Within vdW-DF3-opt2, Zn2P2Se6 (space group P-1) is found to have an energy of formation of -0.26 eV/atom.
tetragonal Ni4Ta (space group I4/m, tetragonal) was studied in r²SCAN, where its net moment equals 0.07 μB/atom.
trigonal Sn2Sr (space group P-3m1, trigonal) was studied in r²SCAN, where its net moment equals 0.00 μB/atom.
Within r²SCAN, tetragonal AuSrSi3 (space group P4/nmm, tetragonal) is found to have a net moment of 0.00 μB/atom.
orthorhombic Th2PON (space group Amm2, orthorhombic) was studied in r²SCAN, where its density equals 8.61 g/cm³, its energy above competing phases equals 66 meV/atom and its cohesive energy equals 7.09 eV/atom.
Within GGA-PBEsol, CrB-type SrGe (space group Cmcm) is found to have an energy of formation of -0.67 eV/atom.
RbGaCl4 (space group Pnma) was studied in r2SCAN+rVV10, where its density equals 2.79 g/cm³, its energy above competing phases equals -129 meV/atom and its cohesive energy equals 3.32 eV/atom.
rhombohedral Pt4Ca3P4 (space group R3, rhombohedral) was studied in the learned potential PET-MAD, at its own relaxed structure and not DFT's, where its volume in a learned potential, at its own relaxed structure equals 21.81 Å³ per atom, its formation energy in a learned potential, at its own relaxed structures equals -1.068 eV per atom and its energy above rivals in a learned potential, at its own relaxed structures equals 116 meV per atom.
orthorhombic AuLi2NaS2 (space group Ibam, orthorhombic) was studied in HSE, where its net moment equals 0.00 μB/atom.
Within r2SCAN+D4, orthorhombic HgCuSBr (space group Pmc21, orthorhombic) is found to have a mean electron mass of 0.29 m_e.
cubic BaKSb (space group F-43m, cubic) was studied in at 0 K, r2SCAN, where its largest clamped Pockels coefficient r equals 7.31 pm/V, its clamped n³r in the best direction equals 95.0 pm/V and its largest clamped n³r over the permittivity along the field equals 10.54 pm/V.
Within r²SCAN, monoclinic SrCaTe2O6 (space group P21/m, monoclinic) is found to have an electronic permittivity by r2SCAN of 3.60.
Within GGA-PBEsol, AgSn3P4 (space group Pm-3m) is found to have a density of 6.15 g/cm³ and a states at Fermi level of 0.36 per eV per atom.
monoclinic zinc molybdate was studied in r2SCAN with independent particles and HSE06's gap, where its electronic permittivity by independent particles equals 5.64, its Abbe number equals 16.9, its spread of the onset of absorption between polarisations equals 0.28 eV and its absorption coefficient at 589 nm equals 0.00 per μm.
trigonal V5Cs3O14 (space group P31m, trigonal) was studied in r²SCAN, where its electronic permittivity equals 3.96, its lowest optical vibration equals 47 cm⁻¹, its highest vibration at Γ, with the longitudinal shift equals 1055 cm⁻¹, its largest principal refractive index equals 2.13 and its largest principal Born charge of V equals 8.21 e.
Within r²SCAN, monoclinic AgNa5Ge2S7 (space group C2/c, monoclinic) is found to have an energy of formation of -0.97 eV/atom.
tetragonal Sn2Ru (space group I4/mcm, tetragonal) was studied in GGA-PBEsol, where its coherence length without defects equals 300 nm, its product of λ and the phonons' mean square energy equals 101 meV², its spread of the superconducting gap over the Fermi surface equals 119 %, its London penetration depth without defects equals 46 nm and its logarithmic mean energy of the phonons that couple equals 10.6 meV.
cubic GaSr (space group Pm-3m, cubic) was studied in DFT-LDA, where its energy of formation equals -0.39 eV/atom.
defect chalcopyrite cadmium gallium telluride was studied in r²SCAN, where its change of the gap with temperature near 300 K at a fixed lattice, with r2SCAN's phonons equals -0.532 meV/K.
MgGeN2 (space group I-42d) (temperature: 300) was studied in Boltzmann equation in r2SCAN+rVV10, where its mean lattice thermal conductivity in r2SCAN with dispersion forces at 300 K equals 68.7 W/(m K), its lattice thermal conductivity in its worst direction at 300 K by the Boltzmann equation in r2SCAN equals 66.83 W/(m K), its ratio of the best direction's lattice thermal conductivity to the worst's at 300 K by the Boltzmann equation in r2SCAN equals 1.09, its mean width of the phonons, as a share of their frequency, at 300 K by the Boltzmann equation in r2SCAN equals 0.4 % and its share of the lattice thermal conductivity that is tunnelling between modes at 300 K by the Boltzmann equation in r2SCAN equals 1 %.
orthorhombic Ba2Na2TeF4 (space group Cmmm, orthorhombic) was studied in r2SCAN+rVV10, where its net moment equals 0.00 μB/atom.
hexagonal TlCsTe (space group P63mc, hexagonal) was studied in GGA-PBE, where its net moment equals 0.00 μB/atom.
monoclinic CsNbO3 (caesium niobate) (space group P21/c, monoclinic) was studied in r²SCAN, where its net moment equals 0.00 μB/atom.
Within HSE, rhombohedral GaZn2SbO6 (space group R3, rhombohedral) is found to have a calculated least direct gap of 3.89 eV.
rhombohedral K2ICl3 (space group R-3m, rhombohedral) (gap: HSE06, wavelength: 589, thickness: 500) was studied in PBE with independent particles and HSE06's gap, where its electronic permittivity by independent particles equals 2.81.
Within r²SCAN, tetragonal ZnBr2 (zinc dibromide) (space group I-42d, tetragonal) is found to have a calculated least direct gap of 3.91 eV.
Within r²SCAN, hexagonal TlCa2 (space group P63/mmc, hexagonal) is found to have a calculated band gap of 0.00 eV.
Within r²SCAN, ThAu2Si2 (space group I4/mmm) is found to have a share of sunlight that a flat surface absorbs of 44 %, a plasmonic quality −ε1/ε2 at 633 nm of 0.00, a reflectance at 633 nm of 53 %, a transmittance of daylight through a film 10 nm thick of 18 %, a contrast of the reflectance between polarisations at 633 nm of 3 points and a ratio of the second-greatest to the greatest of the three principal plasma energies of 1.
tetragonal Be4P2Se (space group I-4m2, tetragonal) was studied in r2SCANh, where its calculated band gap equals 1.84 eV.
Within r2SCAN+rVV10, tetragonal Tl3Y2O2 (space group P4/nmm, tetragonal) is found to have an energy of formation of -1.97 eV/atom.
Within GGA-PBEsol, hexagonal GaBa2SiC6 (space group P-6m2, hexagonal) (wavelength: 800, thickness: 10) is found to have a chroma C* of 4, a share of sunlight that a flat surface absorbs of 50 %, a transmittance of daylight through a film 10 nm thick of 39 %, a width of the hyperbolic range of photon energy of 0.00 eV and a contrast of the reflectance between polarisations at 800 nm of 16 points.
Within r²SCAN, rhombohedral Ba7Ga2P6O24 (space group R3, rhombohedral) is found to have a volume of 16.0 Å³/atom.